DFT results

orthorhombic Cu3O5Sr2 in No. 65 by PBEsol => DOS within ~0.2 eV of EF 0.316 states/eV per atom
tetragonal Cd3Pb2SeTe4 in No. 107 by SOGGA11 => DOS within ~0.2 eV of EF 0.153 states/eV per atom